{"compound": "tetragonal ordered BeSn0.5Si0.5As2", "space_group": "I-4", "method": "HSE06 with spin-orbit coupling where it matters, at 300 K", "density-of-states mass of the holes in HSE06 [mₑ]": 0.28}
{"compound": "Ga4SnSb2Te", "space_group": "I-4", "system": "carriers: holes", "method": "HSE06 with spin-orbit coupling where it matters, at 300 K", "density-of-states mass of the holes in HSE06 [mₑ]": 0.18}
{"compound": "tetragonal CuAl3P2Se2", "space_group": "P-4m2", "method": "HSE06 with spin-orbit coupling where it matters, at 300 K", "density-of-states mass of the holes in HSE06 [mₑ]": 1.30}
{"compound": "tetragonal Cu2InBSe4", "space_group": "I-4", "method": "HSE06 with spin-orbit coupling where it matters, at 300 K", "density-of-states mass of the holes in HSE06 [mₑ]": 0.73}
{"compound": "orthorhombic LaYTe3", "space_group": "Cmcm", "method": "HSE06 with spin-orbit coupling where it matters, at 300 K", "density-of-states mass of the holes in HSE06 [mₑ]": 0.38}
{"compound": "half-Heusler ScAuSn", "method": "HSE06 with spin-orbit coupling where it matters, at 300 K", "density-of-states mass of the holes in HSE06 [mₑ]": 0.81}
{"compound": "tetragonal BeGeP2", "space_group": "I-42d", "method": "HSE06 with spin-orbit coupling where it matters, at 300 K", "density-of-states mass of the holes in HSE06 [mₑ]": 0.63}
{"compound": "tetragonal Ba2Fe2OS2F2", "space_group": "I4/mmm", "system": "carriers: holes", "method": "HSE06 with spin-orbit coupling where it matters, at 300 K", "remark": "without spin-orbit coupling", "density-of-states mass of the holes in HSE06 [mₑ]": 14.28}
{"compound": "chalcopyrite ZnGeP2", "space_group": "I-42d", "method": "HSE06 with spin-orbit coupling where it matters, at 300 K", "density-of-states mass of the holes in HSE06 [mₑ]": 0.49}
{"compound": "monoclinic CuMg2InSe4", "space_group": "Cm", "method": "HSE06 with spin-orbit coupling where it matters, at 300 K", "density-of-states mass of the holes in HSE06 [mₑ]": 1.53}
{"compound": "orthorhombic Ag2SnTe2Se", "space_group": "Cmc21", "method": "HSE06 with spin-orbit coupling where it matters, at 300 K", "density-of-states mass of the holes in HSE06 [mₑ]": 0.68}
{"compound": "rhombohedral ScInO3", "space_group": "R-3", "system": "carriers: holes", "method": "HSE06 with spin-orbit coupling where it matters, at 300 K", "density-of-states mass of the holes in HSE06 [mₑ]": 9.15}
{"compound": "tetragonal Ga2GeTe", "space_group": "I-42d", "method": "HSE06 with spin-orbit coupling where it matters, at 300 K", "density-of-states mass of the holes in HSE06 [mₑ]": 0.28}
{"compound": "AgIn2AsTe2", "space_group": "I-4m2", "method": "HSE06 with spin-orbit coupling where it matters, at 300 K", "density-of-states mass of the holes in HSE06 [mₑ]": 0.27}
{"compound": "Cd3BeSe4", "space_group": "I-42m", "method": "HSE06 with spin-orbit coupling where it matters, at 300 K", "density-of-states mass of the holes in HSE06 [mₑ]": 0.64}
{"compound": "chalcopyrite cadmium germanium phosphide", "method": "HSE06 with spin-orbit coupling where it matters, at 300 K", "density-of-states mass of the holes in HSE06 [mₑ]": 0.34}
{"compound": "tetragonal Cd4BeS5", "space_group": "I-4", "method": "HSE06 with spin-orbit coupling where it matters, at 300 K", "density-of-states mass of the holes in HSE06 [mₑ]": 1.57}
{"compound": "cubic magnesium silicide", "space_group": "Fm-3m", "method": "HSE06 with spin-orbit coupling where it matters, at 300 K", "density-of-states mass of the holes in HSE06 [mₑ]": 1.43}
{"compound": "trigonal BaMg2Sb2", "space_group": "P-3m1", "method": "HSE06 with spin-orbit coupling where it matters, at 300 K", "density-of-states mass of the holes in HSE06 [mₑ]": 0.40}
{"compound": "monoclinic BaAs2P", "space_group": "C2/m", "system": "carriers: holes", "method": "HSE06 with spin-orbit coupling where it matters, at 300 K", "density-of-states mass of the holes in HSE06 [mₑ]": 1.05}
{"compound": "tetragonal AgAl3As2Te2", "space_group": "P-4m2", "method": "HSE06 with spin-orbit coupling where it matters, at 300 K", "density-of-states mass of the holes in HSE06 [mₑ]": 1.14}
{"compound": "monoclinic Ag3SnAs7", "space_group": "P21/m", "method": "HSE06 with spin-orbit coupling where it matters, at 300 K", "density-of-states mass of the holes in HSE06 [mₑ]": 1.14}
{"compound": "tetragonal Ag2MgSiTe4", "space_group": "I-4", "system": "carriers: holes", "method": "HSE06 with spin-orbit coupling where it matters, at 300 K", "density-of-states mass of the holes in HSE06 [mₑ]": 0.60}
{"compound": "tetragonal YAgTe2", "space_group": "P-421m", "method": "HSE06 with spin-orbit coupling where it matters, at 300 K", "density-of-states mass of the holes in HSE06 [mₑ]": 0.36}